{"compound": "Cs2ScInBr6", "space_group": "R-3", "method": "r²SCAN+rVV10", "CBM effective mass [m_0]": 3.00}
{"compound": "ZrZn₂Sn", "space_group": "P4/mmm", "method": "r2SCAN", "real part of the dielectric function at 633 nm": 8.6, "imaginary permittivity ε″ at 633 nm": 22}
{"compound": "YZrCo₆B₄", "space_group": "Pmmm", "method": "r2SCAN", "μ_Zr [μ_B]": 0.13}
{"compound": "K₂UB₂O₇", "space_group": "C2/c", "method": "r2SCAN", "ΔHf [eV/atom]": -2.80}
{"compound": "ordered ZnTe₀.₅S₀.₅", "space_group": "Cm", "method": "HSE06", "theoretical electronic band gap [eV]": 2.10, "experimental value": "ZnTe0.5S0.5 (alloy): band gap = 2.36 eV"}
{"compound": "Li₂TeO₃", "space_group": "P-1", "method": "r²SCAN+rVV10", "me* at 29° from the (010) plane normal [m_0]": 0.57, "electron mass 16° off the [110] direction [m_0]": 1.4, "electron m* at 18° relative to the c axis [m_0]": 2.5}
{"compound": "Ba6S5", "space_group": "C2/m", "method": "r²SCAN+rVV10", "slope of ln(magnetic moment) vs. ln(volume)": -1.01, "B [GPa]": 36.1}
{"compound": "Cu5AuGa2", "space_group": "I4/mmm", "method": "r2SCAN", "elastic constant C11 [GPa]": 200, "elastic constant C12 [GPa]": 97.2, "elastic constant C13 [GPa]": 143, "elastic constant C33 [GPa]": 163, "elastic constant C44 [GPa]": 76.1, "elastic constant C66 [GPa]": 34.0}
{"compound": "Hf₂Ni₂Al", "space_group": "Cmmm", "method": "r2SCAN", "unscreened Drude ħω_p [eV]": 4.67, "lowest bare plasma energy over all polarisations [eV]": 3.28, "first (lowest) plasmon energy [eV]": 16.10, "quasi-static Q_LSPR (−ε1/ε2) at 633 nm": 0.01, "solar energy absorption of an opaque layer [%]": 41, "T_vis of a 10 nm film [%]": 27}
{"compound": "TiNi₇", "space_group": "P-6m2", "method": "r2SCAN", "Bader volume averaged over Ti sites [Å^3]": 8.8, "Bader volume averaged over Ni sites [Å^3]": 11.3}
{"compound": "Ba₃Al₅", "space_group": "P6₃/mmc", "method": "r2SCAN", "Drude plasma energy ħΩ_p [eV]": 2.38, "root-mean-square Fermi velocity [×10⁵ m/s]": 3.70, "interconnect figure of merit ρλ [×10⁻¹⁶ Ω m²]": 35.8, "ħω_p,min [eV]": 2.18, "maximum plasma frequency [eV]": 2.74, "ρλ along the most favorable axis [×10⁻¹⁶ Ω m²]": 27.8}
{"compound": "Ba₂CdS₃", "space_group": "Pnma", "method": "r²SCAN+rVV10", "shear modulus [GPa]": 26.1, "E [GPa]": 66.1, "Poisson's ratio ν": 0.27, "crystallographic density Dx [g/cc]": 4.80, "B [GPa]": 47.3, "universal elastic anisotropy (AU)": 0.13}